DFT results

| Compound | System | Method | Remark | Result |
|---|---|---|---|---|
| a-In-Ga-O (cation ratio In:Ga = 1:5) | Ga atom (with a share of the trapped electrons; neighbours O at 1.89, 1.91 and 1.94 Å; nearest metal Ga at 2.41 Å; 4.45 Å from the defect) at interstitial H (charge -1; as a hydroxyl; nearest metals Ga at 2.3 Å, Ga at 2.5 Å, Ga at 2.6 Å, Ga at 2.7 Å and Ga at 2.7 Å) | DFT (r2SCAN) | such values missed their lab check; a learned potential made the glass; metals trap two of the electrons, and in HSE06 such forms are almost never as stable as charge +1; includes a lasting rearrangement of the glass | ⁷¹Ga QCC (C_Q) -12.1 MHz; EFG tensor asymmetry 0.55 |
| amorphous Ga2O3 | Ga atom (bonded to 4 O; 3.45 Å from the defect) at an O vacancy holding two H (charge 0; as two H on metals; the missing O was bonded to 3 Ga; nearest metals Ga at 1.7 Å, Ga at 2.1 Å, Ga at 2.9 Å, Ga at 3.2 Å and Ga at 3.5 Å) | LAK on r²SCAN geometries | such values missed their lab check; a learned potential made the glass | ⁷¹Ga QCC (C_Q) 20.4 MHz |
| amorphous Ga-Zn oxide (Ga:Zn = 5:1) | Ga atom (bonded to 4 O at 1.81 to 1.91 Å), defect-free, quenched sample 6 | r²SCAN with semicore states | such values missed their lab check; a learned potential made the glass | ⁷¹Ga QCC (C_Q) 29.2 MHz |